Computed values

antipolar orthorhombic (Pbca) ZrO2 with Y on 12.5% of the cation sites and compensating vacancies on 3.12% of the O sites (clamped to the polar phase's (001) plane at +2% biaxial strain, in its own lowest orientation, one quasi-random Zr28Y4O62 cell) was studied in r2SCAN meta-GGA (remark: not checked against measurements; a more distorted form of the stress-free polar phase is lower), where its energy relative to the polar Pca21 film equals -25.3 meV per formula unit.

Within HSE06 on r2SCAN+rVV10 geometries, polar orthorhombic (Pca21) ZrO2 with La on 6.25% of the cation sites and compensating vacancies on 1.56% of the O sites (clamped to the polar phase's (001) plane at +1% biaxial strain, in its own lowest orientation, one quasi-random Zr30La2O63 cell) (remark: not checked against measurements) is found to have an energy relative to the polar Pca21 film of -5.4 meV per formula unit.

antipolar orthorhombic (Pbca) ZrO2 with Sr on 6.25% of the cation sites and compensating vacancies on 3.12% of the O sites (clamped to the polar phase's (111) plane at 0% biaxial strain, in its own lowest orientation, one quasi-random Zr30Sr2O62 cell) was studied in r2SCAN+rVV10 (remark: not checked against measurements), where its energy relative to the polar Pca21 film equals -20.9 meV per formula unit.

Within DFT-LDA, Ti-doped m-Hf0.5Zr0.5O2 (P21/c), 12.5 cat% Ti (clamped to the polar phase's (001) plane at -2% biaxial strain, in its own lowest orientation, one quasi-random Hf14Zr14Ti4O64 cell) (remark: not checked against measurements) is found to have an energy relative to the polar Pca21 film of -42.7 meV per formula unit.

Within DFT (PBEsol), cation-codoped polar orthorhombic Hf0.5Zr0.5O2 containing Al (6.25% of cation sites) and Ta (6.25% of cation sites) (clamped to the polar phase's (001) plane at 0% biaxial strain, in its own lowest orientation, one quasi-random Hf14Zr14Al2Ta2O64 cell) (remark: not checked against measurements) is found to have an energy relative to the polar Pca21 film of 0.0 meV per formula unit.

polar orthorhombic (Pca21) ZrO2 with Ba on 6.25% of the cation sites and compensating vacancies on 3.12% of the O sites (clamped to the polar phase's (001) plane at 0% biaxial strain, in its own lowest orientation, one quasi-random Zr30Ba2O62 cell) was studied in DFT (PBEsol) (remark: not checked against measurements), where its energy relative to the polar Pca21 film equals 0.0 meV per formula unit.

Within HSE06 on r2SCAN+rVV10 geometries, polar orthorhombic (Pca21) HfO2 with Sc on 12.5% of the cation sites and compensating vacancies on 3.12% of the O sites (clamped to the polar phase's (001) plane at -2% biaxial strain, in its own lowest orientation, one quasi-random Hf28Sc4O62 cell) (remark: not checked against measurements) is found to have an energy relative to the polar Pca21 film of -32.5 meV per formula unit.

Within DFT-LDA, the antipolar Pbca phase of HfO2 with La substituted on 12.5% of the cation sites and 3.12% of the O sites vacant for charge compensation (clamped to the polar phase's (111) plane at 0% biaxial strain, in its own lowest orientation, one quasi-random Hf28La4O62 cell) (remark: not checked against measurements) is found to have an energy relative to the polar Pca21 film of -2.6 meV per formula unit.

polar orthorhombic (Pca21) HfO2 with Sc on 6.25% of the cation sites and compensating vacancies on 1.56% of the O sites (clamped to the polar phase's (001) plane at -2% biaxial strain, in its own lowest orientation, one quasi-random Hf30Sc2O63 cell) was studied in DFT (PBEsol) (remark: not checked against measurements), where its energy relative to the polar Pca21 film equals -24.7 meV per formula unit.

monoclinic (P21/c) HfO2 with Mg on 3.12% of the cation sites and compensating vacancies on 1.56% of the O sites (clamped to the polar phase's (001) plane at +2% biaxial strain, in its own lowest orientation, one quasi-random Hf31MgO63 cell) was studied in DFT-LDA (remark: not checked against measurements), where its energy relative to the polar Pca21 film equals -82.1 meV per formula unit.

Pca2₁ Hf0.5Zr0.5O2 with an uncompensated oxygen-vacancy concentration of 3.12% of the O sublattice (clamped to the polar phase's (001) plane at -2% biaxial strain, in its own lowest orientation, one quasi-random Hf16Zr16O62 cell) was studied in DFT (PBEsol) (remark: not checked against measurements), where its energy relative to the polar Pca21 film equals -19.8 meV per formula unit.

the antipolar Pbca phase of Hf0.5Zr0.5O2 with Sr substituted on 3.12% of the cation sites and 1.56% of the O sites vacant for charge compensation (clamped to the polar phase's (001) plane at +1% biaxial strain, in its own lowest orientation, one quasi-random Zr16Hf15SrO63 cell) was studied in r2SCAN meta-GGA (remark: not checked against measurements), where its energy relative to the polar Pca21 film equals -17.2 meV per formula unit.